Simulation summary

compound, space group, functional, result
Lu2Sn2O7, Fd-3m, r²SCAN, pressure coefficient of the band gap dE_g/dP 33.8 meV/GPa; calculated band gap volume deformation potential -6.51 eV; calculated change in the smallest direct energy gap per unit volumetric strain -6.51 eV; bulk modulus B 193 GPa
AgMgP₂O₇, C2, r²SCAN, pressure coefficient of the band gap dE_g/dP 7.4 meV/GPa; calculated band gap volume deformation potential -0.81 eV; calculated change in the smallest direct energy gap per unit volumetric strain -1.19 eV; d(log moment)/d(log volume) -0.10; bulk modulus B 108 GPa
uklonskovite (NaMg(SO₄)F·2H₂O), -, r²SCAN, pressure coefficient of the band gap dE_g/dP 136 meV/GPa; calculated band gap volume deformation potential -5.98 eV; calculated change in the smallest direct energy gap per unit volumetric strain -6.37 eV; bulk modulus B 43.8 GPa
C₁₆H₂₂Ce₂O₁₄P₄, P1̄, r2SCAN+rVV10, pressure coefficient of the band gap dE_g/dP -3.9 meV/GPa; calculated band gap volume deformation potential 0.12 eV; calculated change in the smallest direct energy gap per unit volumetric strain 0.11 eV; bulk modulus B 30.6 GPa
SrPt4As6, C2/c, r²SCAN, pressure coefficient of the band gap dE_g/dP 5.6 meV/GPa; calculated band gap volume deformation potential -0.72 eV; calculated change in the smallest direct energy gap per unit volumetric strain -1.47 eV; bulk modulus B 127 GPa
MnCr₂VO₆, P1, r2SCAN+U, pressure coefficient of the band gap dE_g/dP -14.7 meV/GPa; calculated band gap volume deformation potential 3.02 eV; calculated change in the smallest direct energy gap per unit volumetric strain 3.38 eV; d(log moment)/d(log volume) 0.20; bulk modulus B 205 GPa
Rb2NiCl6, Fm-3m, r2SCAN+U+rVV10, pressure coefficient of the band gap dE_g/dP -80.6 meV/GPa; calculated band gap volume deformation potential 1.59 eV; calculated change in the smallest direct energy gap per unit volumetric strain 1.51 eV; bulk modulus B 19.7 GPa
PbPtF₆, R3̄m, r²SCAN, pressure coefficient of the band gap dE_g/dP -11.5 meV/GPa; calculated band gap volume deformation potential 0.77 eV; calculated change in the smallest direct energy gap per unit volumetric strain -1.18 eV; bulk modulus B 66.9 GPa
C₆H₁₅NO₄, C2, r2SCAN+rVV10, pressure coefficient of the band gap dE_g/dP -19.4 meV/GPa; calculated band gap volume deformation potential 0.30 eV; calculated change in the smallest direct energy gap per unit volumetric strain 0.75 eV; bulk modulus B 15.7 GPa
Mg2Co3O8, P63mc, r2SCAN+U, pressure coefficient of the band gap dE_g/dP -5.2 meV/GPa; calculated band gap volume deformation potential 0.84 eV; calculated change in the smallest direct energy gap per unit volumetric strain 0.84 eV; d(log moment)/d(log volume) 0.57; bulk modulus B 160 GPa
Ca3TeSe2, P-3m1, r2SCAN+rVV10, pressure coefficient of the band gap dE_g/dP -58.9 meV/GPa; calculated band gap volume deformation potential 2.90 eV; calculated change in the smallest direct energy gap per unit volumetric strain 1.67 eV; bulk modulus B 49.2 GPa
C₈H₉NO₅S, P1̄, r2SCAN+rVV10, pressure coefficient of the band gap dE_g/dP -133 meV/GPa; calculated band gap volume deformation potential 1.89 eV; calculated change in the smallest direct energy gap per unit volumetric strain 1.89 eV; bulk modulus B 14.2 GPa
Cs₃Nb₂Br₉, P6₃/mmc, r2SCAN+rVV10, pressure coefficient of the band gap dE_g/dP -31.0 meV/GPa; calculated band gap volume deformation potential 0.50 eV; calculated change in the smallest direct energy gap per unit volumetric strain 0.42 eV; d(log moment)/d(log volume) 0.13; bulk modulus B 16.2 GPa
ZrVSi₂O₇, C2, r2SCAN+U, pressure coefficient of the band gap dE_g/dP -29.1 meV/GPa; calculated band gap volume deformation potential 4.53 eV; calculated change in the smallest direct energy gap per unit volumetric strain 4.61 eV; d(log moment)/d(log volume) 0.07; bulk modulus B 156 GPa
Na₅LaMo₄O₁₆, I4₁/a, r²SCAN, pressure coefficient of the band gap dE_g/dP 1.4 meV/GPa; calculated band gap volume deformation potential -0.07 eV; calculated change in the smallest direct energy gap per unit volumetric strain -0.07 eV; bulk modulus B 51.5 GPa
MgB₂O(OH)₆, P4₂/n, r²SCAN, pressure coefficient of the band gap dE_g/dP 100 meV/GPa; calculated band gap volume deformation potential -5.65 eV; calculated change in the smallest direct energy gap per unit volumetric strain -5.92 eV; bulk modulus B 56.3 GPa
C₁₂H₃₆Cl₃CrO₆S₆, R3̄, r2SCAN+rVV10, pressure coefficient of the band gap dE_g/dP 34.5 meV/GPa; calculated band gap volume deformation potential -0.45 eV; calculated change in the smallest direct energy gap per unit volumetric strain -0.51 eV; d(log moment)/d(log volume) 0.01; bulk modulus B 13.1 GPa
YWO₄Br, P1̄, r²SCAN, pressure coefficient of the band gap dE_g/dP -28.4 meV/GPa; calculated band gap volume deformation potential 1.52 eV; calculated change in the smallest direct energy gap per unit volumetric strain 1.61 eV; bulk modulus B 53.5 GPa
C₁₀H₁₂ClNO₃, P2₁, r2SCAN+rVV10, pressure coefficient of the band gap dE_g/dP -65.5 meV/GPa; calculated band gap volume deformation potential 0.91 eV; calculated change in the smallest direct energy gap per unit volumetric strain 0.89 eV; bulk modulus B 14.0 GPa
BaRh₂Si₉, C2/c, r²SCAN, pressure coefficient of the band gap dE_g/dP -1.1 meV/GPa; calculated band gap volume deformation potential 0.13 eV; calculated change in the smallest direct energy gap per unit volumetric strain -1.14 eV; bulk modulus B 119 GPa
AgBiF₄, P4/mmm, r²SCAN, pressure coefficient of the band gap dE_g/dP -26.3 meV/GPa; calculated band gap volume deformation potential 2.09 eV; calculated change in the smallest direct energy gap per unit volumetric strain 1.84 eV; bulk modulus B 79.4 GPa
SnF4, I41/amd, r²SCAN, pressure coefficient of the band gap dE_g/dP 37.0 meV/GPa; calculated band gap volume deformation potential -2.45 eV; calculated change in the smallest direct energy gap per unit volumetric strain -2.45 eV; bulk modulus B 66.2 GPa
TlScP₂S₆, Fdd2, r2SCAN+rVV10, pressure coefficient of the band gap dE_g/dP -141 meV/GPa; calculated band gap volume deformation potential 1.91 eV; calculated change in the smallest direct energy gap per unit volumetric strain 2.04 eV; bulk modulus B 13.5 GPa
RbCuAu₂S₂, C2/m, r2SCAN+rVV10, pressure coefficient of the band gap dE_g/dP -72.5 meV/GPa; calculated band gap volume deformation potential 1.34 eV; bulk modulus B 18.5 GPa
Ac(OH)₃, P6₃/m, r²SCAN, pressure coefficient of the band gap dE_g/dP 51.4 meV/GPa; calculated band gap volume deformation potential -2.66 eV; calculated change in the smallest direct energy gap per unit volumetric strain -2.66 eV; bulk modulus B 51.8 GPa
InAsS₃, Pnma, r2SCAN+rVV10, pressure coefficient of the band gap dE_g/dP 57.0 meV/GPa; calculated band gap volume deformation potential -1.25 eV; calculated change in the smallest direct energy gap per unit volumetric strain -2.15 eV; bulk modulus B 21.9 GPa
Cs6OCl4, R-3c, r2SCAN+rVV10, pressure coefficient of the band gap dE_g/dP 152 meV/GPa; calculated band gap volume deformation potential -2.37 eV; calculated change in the smallest direct energy gap per unit volumetric strain -2.37 eV; bulk modulus B 15.6 GPa
In4SnS7, Pc, r2SCAN+rVV10, pressure coefficient of the band gap dE_g/dP 59.7 meV/GPa; calculated band gap volume deformation potential -1.54 eV; calculated change in the smallest direct energy gap per unit volumetric strain -2.33 eV; bulk modulus B 25.8 GPa
SrPbGeO₄, P2₁2₁2₁, r²SCAN, pressure coefficient of the band gap dE_g/dP -1.0 meV/GPa; calculated band gap volume deformation potential 0.06 eV; calculated change in the smallest direct energy gap per unit volumetric strain -0.81 eV; bulk modulus B 63.6 GPa
C₄H₆O₆, P1̄, r2SCAN+rVV10, pressure coefficient of the band gap dE_g/dP -47.7 meV/GPa; calculated band gap volume deformation potential 1.00 eV; calculated change in the smallest direct energy gap per unit volumetric strain 0.53 eV; bulk modulus B 21.0 GPa
YBr3, R-3, r2SCAN+rVV10, pressure coefficient of the band gap dE_g/dP -307 meV/GPa; calculated band gap volume deformation potential 3.74 eV; calculated change in the smallest direct energy gap per unit volumetric strain 2.43 eV; bulk modulus B 12.2 GPa
CuTi₂O₂(PO₄)₂, P2₁/c, r²SCAN, pressure coefficient of the band gap dE_g/dP 16.9 meV/GPa; calculated band gap volume deformation potential -1.86 eV; calculated change in the smallest direct energy gap per unit volumetric strain -1.63 eV; d(log moment)/d(log volume) 0.03; bulk modulus B 110 GPa